## Rh3Os2Lu2B4 in Fmmm, No. 69
DFT-r2SCAN results
density: 12.19 g/cm³
energy above the convex hull of competing phases: 38 meV atom⁻¹
atomization energy per atom: 6.67 eV atom⁻¹
density of states at the Fermi energy: 0.38 per eV per atom

## In2PtSe4 in C2/m, No. 12
DFT-HSE06 results
calculated minimum vertical gap between the valence and conduction bands: 2.00 eV

## Mn2O3F in Amm2, No. 38
r2SCAN+rVV10 results
formation energy: -2.26 eV atom⁻¹

## Pt4CoMn2 in P2/m, No. 10
DFT-r2SCAN results
density: 15.62 g/cm³
atomization energy per atom: 5.30 eV atom⁻¹

## AlF3 in Pm-3m
DFT-r2SCAN results
net magnetic moment μ: 0.00 μB/atom

## CaLaCrO4 in Cmc21
r2SCAN+U results
volume: 12.8 Å3/atom

## ordered ReTe1.5S0.5 in P-1, No. 2
r2SCAN+rVV10 results
density: 8.99 g/cm³
atomization energy per atom: 4.60 eV atom⁻¹

## ordered Mg0.75Zn0.25Se in P-43m, No. 215
r2SCANh results
calculated minimum vertical gap between the valence and conduction bands: 3.38 eV
density: 3.73 g/cm³
energy above the convex hull of competing phases: 16 meV atom⁻¹